Computed values

FeCo2Si (Fm-3m, No. 225), (2 1 0) surface plane
functional: r²SCAN
surface energy: 2.68 J/m2

PdCdCs4Te4 (Ibam, No. 72), (1 3 0) surface plane
functional: r²SCAN+rVV10
surface energy: 0.28 J/m2

Cs2NbO2F5 (Fmm2, No. 42), (1 1 0) surface plane
functional: r²SCAN+rVV10
surface energy: 0.17 J/m2

Zn4Ca2NaN4F (P2_1/m, No. 11), (1 0 2) surface plane
functional: r²SCAN
surface energy: 0.84 J/m2

HgTe3 (Im-3m, No. 229), (4 1 1) surface plane
functional: r²SCAN+rVV10
surface energy: 0.35 J/m2

TaC (P63/mmc), (10-10) surface
functional: r²SCAN
surface energy: 2.59 J/m2
experiment: TaC (phase not stated): mean surface energy 1.29 J/m² (1373 K)

HgP2 (I4_122, No. 98), (1 1 0) surface plane
functional: r²SCAN+rVV10
surface energy: 0.80 J/m2

LaBa2As2Br (P-3m1, No. 164), (01-11) surface plane
functional: r²SCAN
surface energy: 0.52 J/m2

ErWB4 (P6/mmm), (10-12) surface
functional: r²SCAN
surface energy: 1.92 J/m2

Y2CS (P6_3/mmc, No. 194), (10-11) surface plane
functional: r²SCAN
remark: may be polar
surface energy: 1.41 J/m2

AgCd4P11 (F-43m), (110) surface
functional: r²SCAN
surface energy: 0.25 J/m2

BeB38As38Te (P3), (01-11) surface
functional: r²SCAN
remark: may be polar
surface energy: 1.72 J/m2